Computed values

At the r²SCAN level, orthorhombic PbHfO3 in Pbam, No. 55 shows a bulk modulus of 140 GPa. When it is measured, the bulk modulus is 142 GPa (orthorhombic perovskite).